{"compound": "CH₃ adsorbed on a Ru(0001) slab already carrying 3.1 Me-amd per nm²", "system": "1.59 nm² cell, Me-amd: N,N'-dimethylacetamidinate", "method": "r2SCAN+rVV10//rev-vdW-DF2", "remark": "the same calculation in rev-vdW-DF2 missed its lab check on clean surfaces; the clean surface's cell may differ in width", "E_ads − E_ads(clean surface), positive if weaker [eV]": 0.60}
{"compound": "HCHO adsorbed on Mo(110) precovered with 1.1 PhMe per nm²", "system": "surface cell area 1.75 nm²", "method": "rev-vdW-DF2", "remark": "this method missed its lab check on clean surfaces; the clean surface's cell may differ in width", "E_ads − E_ads(clean surface), positive if weaker [eV]": -0.01}